DFT results

Task: estimate the EAM (force field) result for PdPt (No. 123) (on the lattice of PdNi).
Answer: minimum optical phonon frequency ω_min at the Γ point (imaginary modes negative) 162.5 1/cm

Task: estimate the DFT-LDA result for SSeW (No. 187) (+2.4% biaxial strain in the (0001) plane, other dimensions held).
Answer: electron effective mass m* 0.42 m0

Q: What does DFT (PBE) give for GeSi₃Ti₄ (No. 65)?
A: The near-Fermi-level density of states (DOS, window half-width ≈ 0.4 eV) is 0.639 states/eV per atom and the total-energy difference E − E(ordered Fmmm) is -7.023 meV atom⁻¹.

Task: estimate the DFT (PBE) result for GdLiO₂ (No. 141).
Answer: net magnetization 1.8 μB per atom

Task: estimate the DFT (PBEsol) result for H₂LaO₄Y (No. 6).
Answer: computed band-gap energy 3.9 eV

Task: estimate the DFT (PBE) result for C₂CrTi (No. 166) (-3.6% uniaxial strain along [0001]).
Answer: minimum optical phonon frequency ω_min at the Γ point (imaginary modes negative) 182.4 1/cm

Q: What does AM05 give for CSi₅ (No. 187) (remark: doubtful: it includes the strain energy of another functional's geometry)?
A: The formation energy is 0.3 eV/atom.

Q: What does DFT (PBEsol) give for O₆SnTi₂ (No. 5) (-1% biaxial strain in the (001) plane) (remark: doubtful)?
A: The hole eff. mass (directional harmonic avg.) is 4.825 m0.